{"formula": "tetragonal Mg3Si2", "sg": "P4/mbm", "xc": "DFT-r2SCAN", "width of the hyperbolic region [eV]": 0.00, "average interband ε₂ between 800 and 2500 nm": 17}
{"formula": "LaSc3Al4", "sg": "Pmma", "xc": "DFT-r2SCAN", "width of the hyperbolic region [eV]": 0.00, "average interband ε₂ between 800 and 2500 nm": 35}
{"formula": "tetragonal Nb2CoRh", "sg": "P4/mmm", "xc": "DFT-r2SCAN", "width of the hyperbolic region [eV]": 0.00, "average interband ε₂ between 800 and 2500 nm": 42}
{"formula": "monoclinic Mg6Ga2Al", "sg": "C2/m", "xc": "DFT-r2SCAN", "width of the hyperbolic region [eV]": 0.00, "average interband ε₂ between 800 and 2500 nm": 69}